{"formula": "Au2Cu13", "sg": "P-1", "case": "Cd substituting for Au, 1 in 4", "xc": "HSE12", "density of states within about 0.4 eV of the Fermi level [states/eV per atom]": 0.221}
{"formula": "IrTiSi", "sg": "Pnma", "case": "Hf incorporated on the Ti sublattice, with 25% hafnium", "xc": "DFT-PBEsol", "density of states within about 0.4 eV of the Fermi level [states/eV per atom]": 0.607}
{"formula": "Ag₁₁Sr₃", "sg": "C2/m", "xc": "DFT-r2SCAN", "density of states within about 0.4 eV of the Fermi level [states/eV per atom]": 0.321}
{"formula": "D019 SnFe₃", "case": "Si incorporated on the Sn sublattice, with 25% silicon", "xc": "DFT-HSE06", "density of states within about 0.4 eV of the Fermi level [states/eV per atom]": 0.358, "spin polarisation near the Fermi level [%]": -31.51, "net spin moment of the cell [μB]": 34.76, "largest spin moment on one atom [μB]": 3.086}